Calculated properties

tetragonal NbTaN [P4/nmm] by PET-OMat-S (machine-learned potential) -> bulk modulus 248 GPa
chalcopyrite BeSiAs₂ by PET-OMat-S (machine-learned potential) -> bulk modulus 76 GPa
orthorhombic ordered In₀.₅Ga₀.₅P₀.₅As₀.₅ [Pmm2] by PBEsol -> bulk modulus 68 GPa
rhombohedral Ga₂BiYO₆ [R3] by MACE-MPA-0 (machine-learned potential) -> bulk modulus 123 GPa
orthorhombic CuCoSi₂ [Pmn2₁] by MACE-MPA-0 (machine-learned potential) -> bulk modulus 141 GPa
monoclinic Sn₃ZrS₈ [C2/m] by SevenNet-l3i5+D3(BJ) (machine-learned potential) -> bulk modulus 39 GPa
Ti3C2F [P-4m2] by PET-MAD-S 1.6 (machine-learned potential) -> bulk modulus 168 GPa
hexagonal AlCrNbC [P6̄m2] by PET-OMat-S (machine-learned potential) -> bulk modulus 155 GPa
antifluorite K₂Se by r2SCAN -> bulk modulus 18 GPa
BaSr2Ti3O9 [P-3m1] by SevenNet-0 (machine-learned potential) -> bulk modulus 164 GPa
trigonal ordered In₀.₅Ga₀.₅Sb [P3m1] by PBEsol -> bulk modulus 47 GPa
In5GaSb5As [Cm] by SevenNet-l3i5+D3(BJ) (machine-learned potential) -> bulk modulus 43 GPa
Bi2Sb2S3TeSe2 [Pm] by SevenNet-0+D3(BJ) (machine-learned potential) -> bulk modulus 36 GPa
orthorhombic ZrHfY₂O₇ [Imma] by SevenNet-l3i5 (machine-learned potential) -> bulk modulus 167 GPa
LiYAlSi2 [Imm2] by PET-OMat-S (machine-learned potential) -> bulk modulus 66 GPa
rock-salt SnTe [Fm3̄m] by SevenNet-l3i5 (machine-learned potential) -> bulk modulus 39 GPa [observed: bulk modulus 42 GPa (rock-salt)]
trigonal ordered In₀.₅Ga₀.₅Se [P3̄m1] by PBE+D3(BJ) -> bulk modulus 28 GPa
rhombohedral ordered In₀.₈Al₀.₂P₀.₆As₀.₄ [R3m] by PET-OMAD-S+D3(BJ) (machine-learned potential) -> bulk modulus 68 GPa
zinc-blende GaAs by PBEsol -> bulk modulus 69 GPa [observed: bulk modulus 78.4 GPa (zincblende)]
tetragonal PtCu [P4/mmm] by PBEsol -> bulk modulus 226 GPa
zinc-blende HgTe by PBE+D4 -> bulk modulus 40 GPa [observed: bulk modulus 44 GPa (zincblende)]
rhombohedral ordered MgIn₁.₅Al₀.₅O₄ [R3̄m] by MACE-MPA-0 (machine-learned potential) -> bulk modulus 140 GPa
cubic Si₃C₅ [P4̄3m] by PET-OMat-S (machine-learned potential) -> bulk modulus 228 GPa
Ta3As2P [Imm2] by MACE-MPA-0 (machine-learned potential) -> bulk modulus 202 GPa
trigonal GaLiSSe [P3m1] by PBE -> bulk modulus 52 GPa
rhombohedral ordered In₀.₂Ga₀.₈As₀.₈Sb₀.₂ [R3m] by PET-OMat-S+D3(BJ) (machine-learned potential) -> bulk modulus 59 GPa
orthorhombic ZrHf₂CN₂ [Imm2] by PET-OMAD-S (machine-learned potential) -> bulk modulus 242 GPa
rhombohedral ordered Ga₀.₅Al₀.₅As₀.₇₅Sb₀.₂₅ [R3m] by PBE -> bulk modulus 58 GPa
Al4PN3 [P-43m] by PBE -> bulk modulus 145 GPa
orthorhombic ZnSn₃O₄ [Amm2] by PBE+D3(BJ) -> bulk modulus 35 GPa
tetragonal ordered Hf₀.₅Zr₀.₅N [P4/mmm] by PBE -> bulk modulus 260 GPa
monoclinic Ag₄NaKS₃ [Cm] by PET-OMAD-S (machine-learned potential) -> bulk modulus 37 GPa